Computed values

BaCa2Ag2Sn2 [R-3m] was studied in PBEsol with spin–orbit coupling, where its maximum phonon energy equals 25 meV.

SrAuAl [P213] was studied in PBEsol with spin–orbit coupling, where its maximum phonon energy equals 40 meV.

Within r2SCAN, Mg4In2N [I41/amd] is found to have a maximum phonon energy of 65 meV.

Within r2SCAN, Ca3AuIn3Ge2 [P-62m] is found to have a maximum phonon energy of 26 meV.

Within PBEsol on HSE06 bands with spin–orbit coupling, valence-band holes in chalcopyrite magnesium silicon arsenide is found to have a maximum phonon energy of 51 meV.

Sc3MgO [Pm-3m] was studied in r2SCAN, where its maximum phonon energy equals 51 meV.

CB electrons in lithium niobite (LiNbO2) was studied in PBEsol on HSE06 bands with spin–orbit coupling, where its maximum phonon energy equals 87 meV.

Within PBEsol with spin–orbit coupling, HfZr2N3 [P-3m1] is found to have a maximum phonon energy of 66 meV.

Within r2SCAN, CaCd2 [P63/mmc] is found to have a maximum phonon energy of 21 meV.

Within r2SCAN, Sr3ZnIn [Cmcm] is found to have a maximum phonon energy of 16 meV.

NbSn2 [Fddd] was studied in r2SCAN, where its maximum phonon energy equals 30 meV.

Within r2SCAN, Sr4Rh [Cmce] is found to have a maximum phonon energy of 18 meV.

BaSc2Sb2O [P4/mmm] was studied in r2SCAN, where its maximum phonon energy equals 54 meV.

full-Heusler Ni2HfSn was studied in r2SCAN, where its maximum phonon energy equals 24 meV.

Within r2SCAN, C49 hafnium disilicide is found to have a maximum phonon energy of 57 meV.

Within PBEsol with spin–orbit coupling, Hf2PdSb3 [P-4m2] is found to have a maximum phonon energy of 24 meV.